Simulation summary

Q: What does HSE06 on r²SCAN geometries give for an O atom (bonded to 1 Ga and 1 Zn; to 1 In, 1 Ga and 1 Zn without the defect; 1.47 Å from the defect) at interstitial H (charge -1; as a hydroxyl; nearest metals Ga at 2.2 Å, In at 2.6 Å, In at 2.6 Å, Zn at 2.9 Å and In at 3.4 Å) in a-InGaZnO₄ (cooling rate 270 K/ps) (remark: such values missed their lab check; a learned potential made the glass; it may ionize in a larger cell; metals trap two of the electrons, and in HSE06 such forms are almost never as stable as charge +1)?
A: The quadrupole coupling C_Q of ¹⁷O is 4.15 MHz.

Q: What does DFT (r2SCAN) give for an O atom (bonded to 2 In and 1 Ga; 2.77 Å from the defect) at interstitial H (charge -1; as a hydroxyl; nearest metals Ga at 2.4 Å, Zn at 2.5 Å, In at 2.6 Å, Zn at 2.7 Å and Ga at 3.1 Å) in a-InGaZnO (In:Ga:Zn = 2:1:1) (remark: such values missed their lab check; a learned potential made the glass; metals trap two of the electrons, and in HSE06 such forms are almost never as stable as charge +1; includes a lasting rearrangement of the glass)?
A: The quadrupole coupling C_Q of ¹⁷O is 4.53 MHz and the field-gradient asymmetry η is 0.37.

Task: estimate the DFT (r2SCAN) result for an O atom (bonded to 2 In, 1 Ga and 1 Zn at 1.86 to 2.27 Å) in a-InGaZnO (In:Ga:Zn = 4:2:3) (defect-free, quenched sample 1) (remark: such values missed their lab check; a learned potential made the glass).
Answer: quadrupole coupling C_Q of ¹⁷O 3.14 MHz and field-gradient asymmetry η 0.87